1. Cu2P (Fm-3m): MACE-MPA-0 (machine-learned potential) bulk modulus 111 GPa
2. rhombohedral Lu₃TeSe₂H₃ (R32): GGA-PBEsol bulk modulus 88 GPa
3. Mg2Ni3As (P63/mmc): GGA-PBEsol bulk modulus 133 GPa
4. tetragonal Pt₇Ti (I4/mmm): GGA-PBEsol bulk modulus 275 GPa
5. tetragonal CuNi₈ (I4/mmm): EAM (force field) bulk modulus 175 GPa
6. rhombohedral TiBi₂SrO₆ (R3): GGA-PBEsol bulk modulus 88 GPa
7. monoclinic Al₂In₃BAs₆ (Cm): PET-OMAD-S (machine-learned potential) bulk modulus 64 GPa
8. MoSn5 (I4/mcm): GGA-PBEsol bulk modulus 83 GPa
9. tetragonal Ag₂Ca₃ (P4/mbm): PET-OMat-S (machine-learned potential) bulk modulus 29 GPa
10. orthorhombic Sc₃As₂S (Immm): GGA-PBEsol bulk modulus 97 GPa
11. monoclinic BiLaO₂Se (P2₁/m): GGA-PBEsol bulk modulus 80 GPa
12. rhombohedral PtCoIr₂ (R3m): MACE-MPA-0 (machine-learned potential) bulk modulus 305 GPa